Computed values

We ran r2SCAN ΔSCF on r2SCAN+rVV10 geometries on a surface Si atom (bonded to Cl and 2 Si, and to O of the adsorbate; 1.9 Å below the adsorbate-free surface's top heavy atom) beside reacted benzaldehyde (inserted into a surface Si-Si bond) on Si(100)-(2×1), with one Cl on each dimer atom (coverage 0.85 per nm²) (remark: its lab check passed, but had no case like this; other products may be lower) and found that its Si 2p3/2 XPS peak position on a binding-energy scale zeroed at the adsorbate-free surface's vacuum level and calibrated with one measured line is 106.45 eV, its E<sub>B</sub>(Si 2p3/2) − E<sub>B</sub>(substrate Si 2p3/2) is 1.53 eV, its ΔBE_initial(Si 2p3/2) vs. substrate peak is 0.96 eV and its final-state relaxation term in BE(Si 2p3/2) − BE(substrate Si 2p3/2) is 0.57 eV.

We ran r2SCAN ΔSCF on r2SCAN+rVV10 geometries on a Si atom (in a molecule with no bond to the surface; bonded to N and 3 C; one of 2 alike) of intact adsorbed SiMe3(NHSiMe3) on α-cristobalite SiO<sub>2</sub>(101) slab with single (Q3) silanols at a coverage of 4.9 nm⁻² (at a coverage of 0.61/nm²) (remark: its lab check passed, but had no case like this) and found that its Si 2p3/2 XPS peak position on a binding-energy scale zeroed at the adsorbate-free surface's vacuum level and calibrated with one measured line is 105.99 eV, its E<sub>B</sub>(Si 2p3/2) − E<sub>B</sub>(substrate Si 2p3/2) is -2.66 eV, its ΔBE_initial(Si 2p3/2) vs. substrate peak is -2.19 eV and its final-state relaxation term in BE(Si 2p3/2) − BE(substrate Si 2p3/2) is -0.47 eV.